ordered Sn0.4Si0.6 (space group Imm2) by MACE-MPA-0 (machine-learned potential) -> volume 25.8 Å³ per atom
AgAl (space group P-3m1) by PBEsol (remark: doubtful) -> mean Fermi velocity 6.983 10⁵ m/s